## Ga3InSe4 in No. 11, freestanding sheet, 2L
r2SCAN+D3(BJ) results
cleavage energy: 0.27 J/m2

## NiBr2 in No. 166, freestanding sheet, 2L
r2SCAN+rVV10 results
cleavage energy: 0.24 J/m2

## SnTiS4 in No. 10, freestanding sheet, 1L nanosheet
vdW-DF results
cleavage energy: 0.32 J/m2

## VTaO5 in No. 11, freestanding sheet, 1L nanosheet
PBE+D3(BJ) results
cleavage energy: 0.42 J/m2

## GeP in No. 12, freestanding sheet, 3L
PBE+D3(BJ) results
cleavage energy: 0.56 J/m2

## SnSb2Te4 in R-3m, sheet, 2 layers
LDA results
cleavage energy: 0.38 J/m2

## WSSe in No. 160, freestanding sheet, 2L
PBE+D3(BJ) results
cleavage energy: 0.63 J/m2

## BiSbSe2Te in R3m, sheet, 3 layers
optB88-vdW results
cleavage energy: 0.41 J/m2

## MoPBr in No. 186, freestanding sheet, 2L
PBE+D3(BJ) results
cleavage energy: 1.10 J/m2

## BiSb3Se3Te3 in Cm, sheet, 1 layer
PBE+D3(BJ) results
cleavage energy: 0.43 J/m2

## SnVS3Se in No. 11, freestanding sheet, 1L nanosheet
PBE+D3(BJ) results
cleavage energy: 0.41 J/m2

## Sb2Te3 in No. 62, freestanding sheet, 2L
PET-MAD-S 1.6+D3(BJ) (machine-learned potential) results
cleavage energy: 0.39 J/m2

## 3R graphite (C), freestanding sheet, 4L
PBE results
remark: doubtful: it includes the strain energy of another functional's geometry
cleavage energy: -0.11 J/m2

## 3R-WS2 in No. 160, freestanding sheet, 4L
vdW-DF results
cleavage energy: 0.36 J/m2

## TiSSe in P3m1, sheet, 1 layer
PBE+D3(BJ) results
cleavage energy: 0.53 J/m2

## MoSeTe in No. 160, freestanding sheet, 2L
PET-OMAD-S+D3(BJ) (machine-learned potential) results
cleavage energy: 1.04 J/m2